{"formula": "NiCu₆Ru₂", "sg": "Immm, No. 71", "xc": "vdW-DF3-opt1", "N(E) within ~0.4 eV of E_F [states/eV per atom]": 0.980}
{"formula": "Mg₅In", "sg": "Cmmm, No. 65", "case": "neutral Mg on the In site (MgIn), supercell size: 36 atoms", "xc": "DFT-HSE06", "N(E) within ~0.4 eV of E_F [states/eV per atom]": 0.393}
{"formula": "RuMn₃S₆", "sg": "R-3, No. 148", "case": "Ni replacing Mn (NiMn) (site 1 of 2), 1/9 substitution", "xc": "DFT-HSE06", "remark": "not the ground state", "N(E) within ~0.4 eV of E_F [states/eV per atom]": 0.274, "spin polarization near the Fermi level [%]": 98.54, "total magnetization of the cell [μ_B]": 30, "max. atomic spin moment m_s [μ_B]": 4.116}
{"formula": "Sr₂Pd₃AlSi₄", "sg": "P-4m2, No. 115", "xc": "DFT-HSE06", "N(E) within ~0.4 eV of E_F [states/eV per atom]": 0.306}
{"formula": "TiSi₂", "sg": "P3₂12, No. 153", "xc": "DFT-r2SCAN", "N(E) within ~0.4 eV of E_F [states/eV per atom]": 0.381}
{"formula": "Y₈BTe₄S₃", "sg": "R-3m, No. 166", "case": "neutral Y vacancy defect (VY) (6-fold site), supercell size: 32 atoms", "xc": "DFT-HSE06", "N(E) within ~0.4 eV of E_F [states/eV per atom]": 0.266}
{"formula": "In₄Al₂P₃Sb₃", "sg": "R3, No. 146", "xc": "DFT-PBEsol", "N(E) within ~0.4 eV of E_F [states/eV per atom]": 0.119}
{"formula": "MoP₂", "sg": "Cmc2₁, No. 36", "case": "Rh replacing Mo (RhMo), 1/12 substitution", "xc": "optB88-vdW", "remark": "doubtful: the average over energy may be far from the value at the Fermi level itself, and can even change the other way", "N(E) within ~0.4 eV of E_F [states/eV per atom]": 0.208}
{"formula": "BaSr₂Ca₄", "sg": "P3m1, No. 156", "case": "neutral Ba vacancy defect (VBa), supercell size: 28 atoms", "xc": "DFT-PBEsol", "N(E) within ~0.4 eV of E_F [states/eV per atom]": 1.446}
{"formula": "Ru₅CuAl₆", "sg": "C2/m, No. 12", "xc": "HSEsol", "N(E) within ~0.4 eV of E_F [states/eV per atom]": 0.275}
{"formula": "Hf₄C₂AsS", "sg": "P-6m2, No. 187", "case": "Sb replacing As (SbAs), 1/4 substitution", "xc": "HISS", "N(E) within ~0.4 eV of E_F [states/eV per atom]": 0.245}
{"formula": "ScTiO", "sg": "P4/nmm, No. 129", "case": "neutral interstitial O (Oᵢ), supercell size: 24 atoms", "xc": "v2-sregTM", "N(E) within ~0.4 eV of E_F [states/eV per atom]": 0.665}
{"formula": "Sb₃AsAg₄Se₈", "sg": "R-3m, No. 166", "xc": "v2-sregTM", "N(E) within ~0.4 eV of E_F [states/eV per atom]": 0.153}
{"formula": "Hf₂V₃Co", "sg": "R-3m, No. 166", "xc": "rev-vdW-DF2", "N(E) within ~0.4 eV of E_F [states/eV per atom]": 1.024}
{"formula": "Ni₂Ge", "sg": "P6₃/mmc, No. 194", "case": "Sn replacing Ge (SnGe), 1/12 substitution", "xc": "DFT-r2SCAN", "N(E) within ~0.4 eV of E_F [states/eV per atom]": 0.558}
{"formula": "TaNi₇As₂", "sg": "I4/mmm, No. 139", "xc": "vdW-DF2", "N(E) within ~0.4 eV of E_F [states/eV per atom]": 0.686}
{"formula": "LaYPd₅Ga₂", "sg": "P4/mmm, No. 123", "case": "neutral La on the Y site (LaY), supercell size: 36 atoms", "xc": "DFT-r2SCAN", "N(E) within ~0.4 eV of E_F [states/eV per atom]": 0.489}
{"formula": "ZrFe", "sg": "Pm-3m, No. 221", "case": "neutral H at an interstitial site (Hᵢ), supercell size: 32 atoms", "xc": "DFT-r2SCAN", "N(E) within ~0.4 eV of E_F [states/eV per atom]": 0.839, "spin polarization near the Fermi level [%]": -28.18, "max. atomic spin moment m_s [μ_B]": 1.642}
{"formula": "La6PtSe5", "sg": "C2/m", "xc": "vdW-DF3-opt1", "N(E) within ~0.4 eV of E_F [states/eV per atom]": 0.601}
{"formula": "Ti2GaN", "sg": "P63/mmc", "case": "Pb substituting for Ti, 1 in 16", "xc": "HISS", "N(E) within ~0.4 eV of E_F [states/eV per atom]": 0.300}
{"formula": "Li₂Sc₂TiRu₃O₁₂", "sg": "P1, No. 1", "xc": "DFT-PBEsol", "N(E) within ~0.4 eV of E_F [states/eV per atom]": 0.499, "spin polarization near the Fermi level [%]": -19.13, "max. atomic spin moment m_s [μ_B]": 1.133}
{"formula": "Ti₃MoCo₂SiGe₂", "sg": "Pm, No. 6", "xc": "r²SCAN+rVV10", "N(E) within ~0.4 eV of E_F [states/eV per atom]": 0.552}
{"formula": "NiAs-type TiS", "case": "Ru replacing Ti (RuTi), 1/18 substitution", "xc": "DFT-r2SCAN", "N(E) within ~0.4 eV of E_F [states/eV per atom]": 0.665}
{"formula": "Cr3Si-type Nb₃Al", "case": "Ni replacing Al (NiAl), 1/8 substitution", "xc": "DFT-PBEsol", "N(E) within ~0.4 eV of E_F [states/eV per atom]": 1.216}